Compound & System & Method & Remark & Result \\
\hline
clean monoclinic HfO$_2$(001) & ordered monolayer of the carboxylic acid C11H5F17O2 (R-COOH → RCOO* + H*, R = 1H,1H,2H,2H-perfluorodecyl, H* on a surface anion) & BEEF-vdW on rev-vdW-DF2 geometries & not checked against measurements; a small difference, which magnifies errors; at one density or more, includes a rearrangement of the surface & reaction energy per additional molecule as coverage goes from 1.90 to 2.53 nm⁻² (negative if favourable) -2.3 eV; reaction energy per additional molecule as coverage goes from 2.53 to 3.79 nm⁻² (negative if favourable) -2.0 eV \\
bare Cu(111) & ordered monolayer of the phosphonic acid C12H27O3P (R-PO(OH)2 → RPO3H* + ½ H2, R = dodecyl) & r2SCAN+rVV10 on rev-vdW-DF2 geometries & not checked against measurements; a small difference, which magnifies errors & reaction energy per additional molecule as coverage goes from 3.64 to 4.55 nm⁻² (negative if favourable) -2.4 eV; reaction energy per additional molecule as coverage goes from 4.55 to 5.21 nm⁻² (negative if favourable) -2.7 eV \\
hydroxylated monoclinic ZrO$_2$($\bar{1}$11) with 4.5 bridging OH nm⁻² & inhibitor layer of bis(dimethylamino)dimethylsilane (bound by SiMe2(NMe2)2 + H* → SiC4H12N* + C2H7N), 1.33 nm² supercell & optB88-vdW//r2SCAN+rVV10 & r2SCAN+rVV10 missed its lab check on layers' densities and losses & reaction energy per molecule for raising the grafting density from 0 to 0.8 nm⁻² -1.58 eV; reaction energy per molecule for raising the grafting density from 0.8 to 1.5 nm⁻² -1.74 eV; reaction energy per molecule for raising the grafting density from 1.5 to 2.3 nm⁻² -1.59 eV; reaction energy per molecule for raising the grafting density from 2.3 to 3 nm⁻² 0.43 eV \\
pristine TiN(100) & inhibitor layer of bis(dimethylamino)dimethylsilane (bound by SiMe2(NMe2)2 → SiC4H12N* + C2H6N*), 1.78 nm² supercell & rev-vdW-DF2//r2SCAN+rVV10 & r2SCAN+rVV10 missed its lab check on layers' densities and losses & reaction energy per molecule for raising the grafting density from 0 to 0.6 nm⁻² -1.19 eV; reaction energy per molecule for raising the grafting density from 0.6 to 1.1 nm⁻² -1.27 eV; reaction energy per molecule for raising the grafting density from 1.1 to 1.7 nm⁻² 1.30 eV \\
bare Mo(110) substrate & ordered monolayer of the phosphonic acid C4H11O3P (R-PO(OH)2 → RPO3* + H2, R = butyl) & rev-vdW-DF2 & not checked against measurements; a small difference, which magnifies errors & reaction energy per additional molecule as coverage goes from 3.58 to 4.09 nm⁻² (negative if favourable) -2.8 eV; reaction energy per additional molecule as coverage goes from 4.09 to 4.77 nm⁻² (negative if favourable) -2.9 eV \\
(0001)-oriented alpha-quartz SiO$_2$ substrate with 9.7 geminal surface hydroxyls per nm² & ordered monolayer of the aminosilane C8H21NSi (O-H* + R-SiMe2(NMe2) → O-SiMe2R* + HNMe2, R = butyl) & r2SCAN+rVV10 on rev-vdW-DF2 geometries & not checked against measurements; a small difference, which magnifies errors & reaction energy per additional molecule as coverage goes from 1.95 to 2.44 nm⁻² (negative if favourable) -0.8 eV; reaction energy per additional molecule as coverage goes from 2.44 to 3.25 nm⁻² (negative if favourable) 0.3 eV \\
clean (101) facet of anatase-phase TiO$_2$ & ordered monolayer of the thiol C8H18S (R-SH → RS* + H*, R = octyl, H* on a surface anion) & rev-vdW-DF2 & not checked against measurements; a small difference, which magnifies errors; at one density or more, protons moved, so the layer isn't quite the equation's product & reaction energy per additional molecule as coverage goes from 2.58 to 3.45 nm⁻² (negative if favourable) -1.2 eV; reaction energy per additional molecule as coverage goes from 3.45 to 5.17 nm⁻² (negative if favourable) -1.3 eV \\
a-Al$_2$O$_3$ with an OH site density of 7.2 sites/nm² & inhibitor layer of pyridine (bound by pyridine → pyridine*), 1.11 nm² supercell & ωB97M-V//r2SCAN+rVV10 & r2SCAN+rVV10 missed its lab check on layers' densities and losses; one more molecule would fit; one patch of a glass that a learned potential made; the slab has a lower form & reaction energy per molecule for raising the grafting density from 0 to 0.9 nm⁻² -1.48 eV; reaction energy per molecule for raising the grafting density from 0.9 to 1.8 nm⁻² -0.98 eV \\
Si(100) (2×1) reconstructed surface with every dimer atom capped by one H & inhibitor layer of butanal (bound by butanal + H* → C4H9O*), 1.18 nm² supercell & rev-vdW-DF2//r2SCAN+rVV10 & r2SCAN+rVV10 missed its lab check on layers' densities and losses; this layer may not form & reaction energy per molecule for raising the grafting density from 0 to 0.8 nm⁻² -1.77 eV; reaction energy per molecule for raising the grafting density from 0.8 to 1.7 nm⁻² -1.79 eV; reaction energy per molecule for raising the grafting density from 1.7 to 2.5 nm⁻² -1.83 eV; reaction energy per molecule for raising the grafting density from 2.5 to 3.4 nm⁻² -1.95 eV; reaction energy per molecule for raising the grafting density from 3.4 to 4.2 nm⁻² -1.72 eV; reaction energy per molecule for raising the grafting density from 4.2 to 5.1 nm⁻² -1.94 eV \\
amorphous Si3N4 with 4.3 NH2 and 4.3 NH per nm² & inhibitor layer of butylamine (bound by BuNH2 → C4H11N*), 1.16 nm² cell & optB88-vdW//r2SCAN+rVV10 & r2SCAN+rVV10 missed its lab check on layers' densities and losses; another form might fill its gaps; one patch of a glass that a learned potential made; sensitive to the site; the slab has a lower form & reaction energy per molecule for raising the grafting density from 0.9 to 1.7 nm⁻² -0.77 eV; reaction energy per molecule for raising the grafting density from 1.7 to 2.6 nm⁻² 0.27 eV \\
bare rutile SnO2(110) & ordered monolayer of the thiol C12H26S (R-SH → RS* + H*, R = dodecyl, H* on a surface anion) & rev-vdW-DF2 & not checked against measurements; sensitive to the slab's thickness; a small difference, which magnifies errors & reaction energy per additional molecule as coverage goes from 2.33 to 3.11 nm⁻² (negative if favourable) -2.2 eV \\
bare W(110) & ordered monolayer of the alcohol C18H38O (R-OH → RO* + ½ H2, R = octadecyl) & r2SCAN+rVV10 on rev-vdW-DF2 geometries & not checked against measurements; a small difference, which magnifies errors & reaction energy per additional molecule as coverage goes from 3.54 to 4.04 nm⁻² (negative if favourable) -2.4 eV; reaction energy per additional molecule as coverage goes from 4.04 to 4.72 nm⁻² (negative if favourable) -2.8 eV \\
clean Cu$_2$O(111) & ordered monolayer of the phosphonic acid C12H24F3O3P (R-PO(OH)2 → RPO3H* + H*, R = 12,12,12-trifluorododecyl, H* on a surface anion) & rev-vdW-DF2 & not checked against measurements; a non-stoichiometric surface may be more stable; a small difference, which magnifies errors; at one density or more, includes a rearrangement of the surface; at one density or more, a proton has passed between the heads, so the equation gives their average form & reaction energy per additional molecule as coverage goes from 2.15 to 3.23 nm⁻² (negative if favourable) -3.1 eV \\
bare Ag(111) substrate & ordered monolayer of the thiol C6H6S (R-SH → RS* + ½ H2, R = phenyl) & BEEF-vdW on rev-vdW-DF2 geometries & not checked against measurements; without the metal adatoms that real thiolates bind; a small difference, which magnifies errors & reaction energy per additional molecule as coverage goes from 3.47 to 3.97 nm⁻² (negative if favourable) -0.4 eV; reaction energy per additional molecule as coverage goes from 3.97 to 4.63 nm⁻² (negative if favourable) -0.6 eV \\
bare Ru(0001) substrate & ordered monolayer of the carboxylic acid C11H5F17O2 (R-COOH → RCOO* + ½ H2, R = 1H,1H,2H,2H-perfluorodecyl) & r2SCAN+rVV10 on rev-vdW-DF2 geometries & not checked against measurements; a small difference, which magnifies errors & reaction energy per additional molecule as coverage goes from 2.27 to 2.65 nm⁻² (negative if favourable) -3.4 eV; reaction energy per additional molecule as coverage goes from 2.65 to 3.17 nm⁻² (negative if favourable) -2.2 eV \\
clean GaN(10$\bar{1}$0) & ordered monolayer of the thiol C18H38S (R-SH → RS* + H*, R = octadecyl, H* on a surface anion) & r2SCAN+rVV10 on rev-vdW-DF2 geometries & not checked against measurements; a small difference, which magnifies errors & reaction energy per additional molecule as coverage goes from 2.43 to 3.04 nm⁻² (negative if favourable) -4.8 eV; reaction energy per additional molecule as coverage goes from 3.04 to 4.06 nm⁻² (negative if favourable) -4.5 eV \\
bare Ta(110) & ordered monolayer of the phosphonic acid C6H7O3P (R-PO(OH)2 → RPO3H* + ½ H2, R = phenyl) & r2SCAN+rVV10 on rev-vdW-DF2 geometries & not checked against measurements; a small difference, which magnifies errors; at one density or more, a proton has passed between the heads, so the equation gives their average form & reaction energy per additional molecule as coverage goes from 4.35 to 5.21 nm⁻² (negative if favourable) -2.6 eV \\
clean TiSi$_2$(001) with the C54 structure & inhibitor layer of pyridine (bound by pyridine → C5H4N* + H*), 1.57 nm² supercell & optB88-vdW//r2SCAN+rVV10 & r2SCAN+rVV10 missed its lab check on layers' densities and losses; the slab has a lower form & reaction energy per molecule for raising the grafting density from 3.8 to 4.5 nm⁻² 0.22 eV \\
bare monoclinic WO3(001) & ordered monolayer of the phosphonic acid C10H6F17O3P (R-PO(OH)2 → RPO3H* + H*, R = 1H,1H,2H,2H-perfluorodecyl, H* on a surface anion) & r2SCAN+rVV10 on rev-vdW-DF2 geometries & not checked against measurements; a small difference, which magnifies errors; at one density or more, protons moved, so the layer isn't quite the equation's product & reaction energy per additional molecule as coverage goes from 1.84 to 3.69 nm⁻² (negative if favourable) -2.9 eV \\
bare Ni(111) substrate & ordered monolayer of the thiol C4H10S (R-SH → RS* + ½ H2, R = butyl) & rev-vdW-DF2 & not checked against measurements; a small difference, which magnifies errors & reaction energy per additional molecule as coverage goes from 3.85 to 4.81 nm⁻² (negative if favourable) -2.0 eV; reaction energy per additional molecule as coverage goes from 4.81 to 5.50 nm⁻² (negative if favourable) -1.7 eV \\
bare Au(111) substrate & ordered monolayer of the phosphonic acid C18H39O3P (R-PO(OH)2 → RPO3H* + ½ H2, R = octadecyl) & rev-vdW-DF2 & not checked against measurements; without the herringbone reconstruction; a small difference, which magnifies errors & reaction energy per additional molecule as coverage goes from 3.43 to 3.92 nm⁻² (negative if favourable) -1.9 eV; reaction energy per additional molecule as coverage goes from 3.92 to 4.58 nm⁻² (negative if favourable) -2.2 eV \\
clean platinum (111) surface & inhibitor layer of butylphosphonic acid (bound by BuPO3H2 → PC4H10O3* + ½ H2), 1.67 nm² supercell & rev-vdW-DF2//r2SCAN+rVV10 & r2SCAN+rVV10 missed its lab check on layers' densities and losses; the full layer is bonded otherwise than a lone molecule & reaction energy per molecule for raising the grafting density from 4.2 to 4.8 nm⁻² -1.01 eV; reaction energy per molecule for raising the grafting density from 4.8 to 5.4 nm⁻² 1.01 eV \\